PET-OMat-S (machine-learned potential) gives the lanthanum yttrium antimonide LaY₅Sb₆ (C2/m) (+4.5% shear, axes [100] and [010]) an energy relative to the unstrained cell of 5.925 meV/atom and a shear stress of 1.381 GPa.

HSE06 predicts that AgSeO₂F (P2₁/m) has a volume of 16.9 Å³/atom.